crystal & space group & system & functional & remark & work function [eV] \\
\hline
Zr2O & P42/mnm & (001) surface, 9.8 Å film & DFT-HSE06 & - & 3.24 \\
tetragonal AuZn$_{4}$Ga & P4/mmm & (110) surface plane, film 9.7 angstroms in thickness & DFT-HSE06 & - & 4.29 \\
tetragonal CoNi$_{2}$Zn & I4/mmm & (100) surface plane, film 3.5 angstroms in thickness & PBEsol+SOC & - & 4.72 \\
orthorhombic Zr$_{2}$Sn & Pnma & (100) surface plane, film 8.9 angstroms in thickness & DFT-r2SCAN & - & 3.63 \\
hexagonal Hf$_{6}$PdGa$_{2}$ & P-62m & (10-10) surface plane, film 13.5 angstroms in thickness & DFT (LDA) & - & 3.83 \\
monoclinic Nb$_{5}$In$_{2}$ & C2/m & (100) surface plane, film 5.0 angstroms in thickness & DFT-PBEsol & - & 3.77 \\
monoclinic CaIrGaAl & C2/m & (001) surface plane, film 14.2 angstroms in thickness & DFT-PBEsol & - & 3.98 \\
trigonal IrRhPd & P-3m1 & (10-10) surface plane, film 7.0 angstroms in thickness & DFT (LDA) & - & 5.32 \\
monoclinic Co$_{3}$Pt$_{2}$Ni$_{4}$ & C2/m & (110) surface plane, film 9.7 angstroms in thickness & DFT-r2SCAN & - & 4.68 \\
FeAu$_{4}$ & - & (101)-oriented slab, approximately 8 Å thick, {551} in cubic notation & DFT-HSE06 & - & 4.87 \\
Mg$_{3}$RhCu$_{2}$ & - & (110)-oriented slab, thickness t ≈ 9 Å & WC & - & 3.65 \\
Mg$_{3}$Y$_{3}$Ir$_{2}$Au & - & (10-10)-oriented slab, approximately 13 Å thick, indexed in the unit cell of the ordered structure & HSE12s & - & 2.94 \\
Ca4LaSe5 & - & (001) film, about 15 Å thick ({100} on the underlying cubic axes), with Mg for the outermost Ca & HSEsol+SOC & - & 3.62 \\
monoclinic ScZr$_{2}$Au$_{6}$ & C2/m & (100) surface plane, film 4.3 angstroms in thickness & r2SCAN+SOC & - & 3.59 \\
tetragonal SrNiSiN & P4/nmm & (100) surface plane, film 7.5 angstroms in thickness & DFT-r2SCAN & - & 2.93 \\
PdCo$_{2}$Ta$_{4}$Se$_{12}$ & - & Ta$_\text{Co}$ (q = 0) defect in a sheet, 38-atom host supercell & DFT-PBEsol & doubtful & 4.86 \\